compound; space group; system; measured; theory; remark; result
Pb3O4; P42/mbc; -2.4% uniaxial strain along [110]; Pb3O4 (P42/mbc): band gap = 2.1 eV (n-type); GW (G₀W₀@r²SCAN); -; calculated energy gap 2.18 eV
FeCu₇; Fm3̄m, No. 225; -; -; r²SCAN; not the ground state; net spin moment 0.37 μB/atom
Fe₃Pb; P6₃/mmc, No. 194; -; -; r²SCAN; -; formation enthalpy 0.25 eV per atom
Cd₄SSe₂Te; Amm2, No. 38; under an applied pressure of 4 GPa; -; GW (G₀W₀@r²SCAN); -; calculated minimum vertical band gap 1.220 eV
SiGe; P3m1, No. 156; -; -; HSE06; -; electron effective mass m* 0.27 m₀
ZrTi₂Ta₆; C2/m, No. 12; -; -; SOGGA11; -; DOS within ~0.2 eV of EF 1.702 states/eV per atom
CsKLaBiS₄; P2/m, No. 10; keeping the CsKLaBiSe₄ lattice; -; PBEsol+D3(BJ); -; calculated minimum vertical band gap 1.897 eV
BaGe₂; I4/mmm, No. 139; -; -; r²SCAN; -; "DOS within ~0.2 eV of EF 0.334 states/eV per atom; mean carrier speed at the Fermi energy 9.624 10⁵ m/s; Hill shear modulus 19.78 GPa; polycrystalline Young's modulus (Hill) 52.39 GPa; relative total energy (I41/amd phase taken as zero) 263.0 meV atom⁻¹; νH 0.324"
C26H17F2NO4; P-1; at 4 GPa; -; LDA; -; calculated energy gap 2.52 eV
C14 YOs2; P63/mmc; -; -; r²SCAN+rVV10; -; DOS within ~0.4 eV of EF 0.871 states/eV per atom
KSnTe₂; I4/mcm, No. 140; -; -; r²SCAN+D3(BJ); -; DOS within ~0.2 eV of EF 0.290 states/eV per atom
TiVO₄; I4̄m2, No. 119; -; -; CHGNet 0.3.0 (machine-learned potential); -; "elastic modulus C11 182.9 GPa; elastic modulus C12 213.1 GPa; elastic modulus C13 119.1 GPa; elastic modulus C33 154.7 GPa; elastic modulus C44 27.65 GPa"
MgGeIn₂Sb₂O₈; Cm, No. 8; keeping the MgGeAl₂In₂O₈ lattice; -; r²SCAN; -; "mean distance to the closest neighbouring atom 1.949 Å; mean first-shell distance ⟨R⟩ for the Sb site 2.125 Å"
Nb₃S₂Te₄; P3m1, No. 156; under an applied pressure of 4.5 GPa; -; HSE06+D3(BJ); -; DOS within ~0.2 eV of EF 0.716 states/eV per atom
CaLaCuS₃; Cmcm, No. 63; -; -; BEEF-vdW; -; formation enthalpy -1.74 eV per atom
Zr₃In₂; R3̄m, No. 166; -; -; r²SCAN; -; DOS within ~0.2 eV of EF 0.920 states/eV per atom
Sr₂Ca₂Sb₂S; I4/mmm, No. 139; -; -; WC; -; calculated energy gap 0.81 eV
Mg₂Zn₂S₂TeSe; Pm, No. 6; -; -; r²SCAN; -; electron effective mass m* 0.21 m₀
BaSrMgLaTe₄; P2/m, No. 10; -; -; PET-OMat-S (machine-learned potential); -; "Hill shear modulus 18.63 GPa; polycrystalline Young's modulus (Hill) 47.89 GPa; νH 0.285; longitudinal acoustic velocity (polycrystalline average) 3.428 km s⁻¹; polycrystalline shear wave velocity 1.879 km s⁻¹; Debye temperature derived from elastic moduli 190.0 K"
β-GeS2; P21/c; -; -; LDA; -; calculated minimum vertical band gap 2.160 eV
Mo4Au3O12; Im-3; on the lattice of Mo4Cu3O12; -; BEEF-vdW; -; DOS within ~0.4 eV of EF 0.297 states/eV per atom
SNF; P4̄2₁c, No. 114; under an applied pressure of 3 GPa; -; r²SCANh; -; calculated energy gap 4.44 eV
HfTi₃Si₄; Pmmm, No. 47; -3% uniaxial deformation along [100]; -; r²SCAN; -; "DOS within ~0.2 eV of EF 0.555 states/eV per atom; E_strain 6.700 meV atom⁻¹; uniaxial stress (tension positive) -4.713 GPa"
CuBC₄N₄; P4̄3m, No. 215; -; -; r²SCAN; -; cell volume per atom 15.6 Å^3/atom
Cs2NiTeO6; P-3m1; at 16 GPa; -; GW (G₀W₀@r²SCAN); -; calculated energy gap 3.91 eV
CoIr3Ge2; P-6m2; at 2 GPa; -; r²SCAN; -; cell volume per atom 13.6 Å^3/atom
TaNbCo3Ni3; Amm2; -; -; GGA-PBEsol; -; K0 255 GPa
SrNiPdAlSi; Pma2, No. 28; -; -; HSE06; -; formation enthalpy -0.64 eV per atom
CdGe₃C₂; P3m1, No. 156; -; -; PET-OMat-S (machine-learned potential); -; formation enthalpy 0.87 eV per atom
Bi₄S₃Te₃; Cm, No. 8; -1.5% (0001) biaxial strain; -; rev-vdW-DF2; doubtful: it relaxed to a cell whose proportions differ from the given one's by over 8%; cell volume per atom 29.7 Å^3/atom
MgPt₂; Pnma, No. 62; -; -; EAM (force field); -; cell volume per atom 16.1 Å^3/atom
CH₇F₅N₆O₂S; P1̄, No. 2; under an applied pressure of 2 GPa; -; rVV10; without LO-TO splitting; highest phonon wavenumber at q = 0 (without LO–TO splitting) 3571 cm⁻¹